PBEsol0 predicts that ZrSiS4 (space group No. 141) (at 1 GPa) has a computed band gap of 3.18 eV.
r²SCAN predicts that CrRu3 (space group No. 25) has a computed band gap of 0.00 eV.
HSE predicts that 2H-tungsten(IV) selenide (strained +3.38% in shear between [11-20] and [1-100]) has a computed band gap of 1.51 eV. In the lab, unstrained WSe2 (2H, P63/mmc) shows a band gap of 1.2 eV (bulk, indirect).
r²SCAN predicts that Ga4Al3P4As3 (space group No. 160) has a computed band gap of 1.61 eV.
LDA gives PtZrSnSe6 (space group No. 149) a computed band gap of 0.46 eV.
r²SCAN+SOC predicts that Sn2Si4C5Ge (space group No. 25) (at 10 GPa) has a computed band gap of 0.00 eV.
HSE predicts that Mn6FeGaC2 (space group No. 225) has a computed band gap of 0.00 eV.
HSE predicts that MgNb2O5 (space group Cmcm) has a computed band gap of 1.08 eV.
HSE predicts that PdAu4 (space group No. 71) has a computed band gap of 0.00 eV.
GGA-PBEsol predicts that CoAuCuBi3 (space group No. 164) ((11-20)-plane biaxial strain: -0.8%) has a computed band gap of 0.00 eV.
optB86b-vdW gives SnTiH6 (space group Fm-3m) a computed band gap of 0.00 eV.
HSE predicts that UCo3 (space group No. 166) has a computed band gap of 0.00 eV.
HSE predicts that Zr6C2O (space group No. 136) has a computed band gap of 0.00 eV.
optB88-vdW gives Pt (space group R-3m) (+2% biaxial strain in the (0001) plane) a computed band gap of 0.00 eV. When unstrained Pt (phase not stated) is measured, the band gap is 0 eV (a metal, no gap).
DD-r²SCANH predicts that Na3Ba3Sb2Bi (space group No. 189) (strained +3.6% in shear between [11-20] and [0001]) has a computed band gap of 1.49 eV.
HSE predicts that CGe13Si2 (space group P3m1) has a computed band gap of 0.00 eV.
vdW-DF2 gives Zr2NiSi3 (space group Fmmm) a computed band gap of 0.00 eV.
HSE predicts that Ti2W10Al3Cu (space group No. 42) has a computed band gap of 0.00 eV.
rMS-RPBEl gives UPSe (space group P4/nmm) (+1.6% uniaxial strain along [001]) a computed band gap of 0.00 eV.
HLE17 gives KAlSe2 (space group I4/mcm) (+2.4% biaxial strain in the (001) plane, other dimensions held) a computed band gap of 3.71 eV.
GGA-PBEsol gives BaCuSbTe3 (space group P21/m) a computed band gap of 0.37 eV.
HSE gives MnGeO3 (manganese metagermanate) (space group No. 155) (remark: not the ground state) a computed band gap of 1.77 eV.
evGW0@r²SCAN predicts that SrGe3Te4 (space group No. 6) has a computed band gap of 0.82 eV.
MVS gives monoclinic diarsenic tritelluride (+3% axial strain along [001] at fixed cross-section) a computed band gap of 0.80 eV. As measured, unstrained As2Te3 (C2/m) has a band gap of 1.0 eV (298 K).